## α-cristobalite SiO2(101) surface with 4.9 single silanol groups per nm², band of the bend of OH bonded to Si (mixed with the antisymmetric Si-O stretch of O bonded to two Si; the higher in wavenumber of 2 such; one mode per cell) at the reacting site after the step O-SiMe3* + SiH(NMe2)3 → O-SiH(NMe2)2* + SiMe3(NMe2) (earlier: SiMe3(NMe2) binds at O-H and loses NMe2 as HNMe2), 1.6 nm² cell
r2SCAN+rVV10 results
remark: not checked against measurements; the product may have lower forms
infrared intensity (per cell, field normal to the surface): 2.0 km/mol

## β-Si3N4(0001) with 6.0 NH2 and 6.0 NH per nm², band of the rock of NH2 bonded to Si (one mode per cell) at the reacting site after the step N-H* + SiMe3Cl → N-SiMe3* + HCl, 1.5 nm² cell
r2SCAN+rVV10 results
remark: not checked against measurements; the product may have lower forms
infrared intensity (per cell, field normal to the surface): 2.6 km/mol